Simulation summary

formula & symmetry & case & functional & remark & result \\
\hline
thortveitite-type Mn2P2O7 & C2/m & +1% biaxial strain in the (100) plane & r2SCAN meta-GGA & - & largest spin moment on one atom 4.573 μB \\
ordered Sn$_{0.5}$Si$_{0.5}$S$_2$ & I$\bar{4}$ & - & PET-OMat-S (machine-learned potential) & without LO-TO splitting & highest zone-center phonon frequency 510 cm-1 \\
protactinium nitride & P6$_3$mc & - & DFT (PBEsol) & - & bulk modulus 142 GPa \\
rhombohedral Sb2SSeTe & R3m & - & PET-MAD-S 1.6+D3(BJ) (machine-learned potential) & - & lowest optical phonon at the zone centre (negative if imaginary) 46.41 cm⁻¹ \\
wurtzite silicon carbide & - & uniaxially strained by -0.5% along [11$\bar{2}$0] & GFN1-xTB (tight binding) & - & lowest optical phonon at the zone centre (negative if imaginary) 232.9 cm⁻¹ \\
TiCrO$_3$ & R$\bar{3}$ & - & MACE-MPA-0 (machine-learned potential) & without LO-TO splitting & highest zone-center phonon frequency 543 cm-1 \\
Pb2Hg2SeTe3 & Cm & - & PET-OMAD-S (machine-learned potential) & - & lowest optical phonon at the zone centre (negative if imaginary) 17.83 cm⁻¹ \\
Hf$_2$ZrGeO$_8$ & Pmm2 & - & DFT (PBEsol) & - & calculated band gap 1.14 eV \\